{"compound": "ordered ZrIrSi0.75Ge0.25", "space_group": "Pm", "method": "rMGGAC", "DOS near E_F (about ±0.4 eV) [states/eV per atom]": 0.502}
{"compound": "Au6Sn5", "space_group": "C2/c", "system": "lattice fixed to that of Cu6Sn5", "method": "DFT (PBEsol)", "DOS near E_F (about ±0.4 eV) [states/eV per atom]": 0.308}
{"compound": "VMoB3", "space_group": "C2/m", "method": "HSE06 hybrid DFT", "DOS near E_F (about ±0.4 eV) [states/eV per atom]": 0.288}
{"compound": "Sr3Au2Sn3Pb", "space_group": "P1", "system": "Cm order with 67% unlike pairs", "method": "r2SCAN meta-GGA", "remark": "doubtful: this method may have relaxed the cell to another structure than the given one", "DOS near E_F (about ±0.4 eV) [states/eV per atom]": 0.404, "E − E(Cm order, 33% unlike pairs) [meV/atom]": -10.06}
{"compound": "Cr3Mo3Si2", "space_group": "R-3", "system": "at 2.5 GPa", "method": "BLYP", "DOS near E_F (about ±0.4 eV) [states/eV per atom]": 0.682}
{"compound": "Sr2YScAu4Zn4", "space_group": "C2/m", "method": "HSE06 hybrid DFT", "DOS near E_F (about ±0.4 eV) [states/eV per atom]": 0.576}
{"compound": "BaSrCo4P8", "space_group": "P4/mmm", "system": "+2% biaxial strain in the (001) plane", "method": "TM", "DOS near E_F (about ±0.4 eV) [states/eV per atom]": 0.553}
{"compound": "Ti4RuFe3", "space_group": "I4/mmm", "system": "at 4 GPa", "method": "r2SCAN meta-GGA", "remark": "doubtful: the average over energy may be far from the value at the Fermi level itself, and can even change the other way", "DOS near E_F (about ±0.4 eV) [states/eV per atom]": 0.300}